Calculated properties

(101) surface of α-cristobalite SiO₂ bearing 2.4 trimethylsiloxy and 2.4 OH groups per square nanometer, O atom (in O4Ru; bonded to Ru, and to C of the surface) of reacted RuO4 (turned into CH3O4Ru (with CH3 from the slab, on Si)), coverage 0.61 × 10¹⁴ cm⁻² by PBEsol ΔSCF on r²SCAN+rVV10 geometries (remark: not checked against measurements; one of several forms of this termination; other products may be lower; less sure, as electrons probably drifted into a level that the hole pulls down) -> ΔEB(O 1s) relative to Ru-bonded O in RuO₄ gas -1.92 eV